DFT results

At the r2SCAN meta-GGA level, Ti2Nb2VB6 (Cmmm) shows a Ti 3d orbital occupancy per atom of 2.9, a Ti 3d-band center vs. EF (occupied states) of -2.12 eV, a Nb 4d orbital occupancy per atom of 4.1, a Nb 4d-band center vs. EF (occupied states) of -2.71 eV, a V 3d orbital occupancy per atom of 3.8 and a V 3d-band center vs. EF (occupied states) of -2.61 eV.